Calculated properties

When the (001) facet of potassium magnesium hydride (K2MgH4) (space group I4/mmm) (13.4 Å thin film) is calculated with optB88-vdW, the surface energy is 0.27 J m⁻².
When Al_Ge (site 2 of 7) in tin germanide (SnGe6) (space group Imm2) (1 out of 24) is calculated with PET-OMat-S (machine-learned potential), the substitutional energy is 0.12 eV.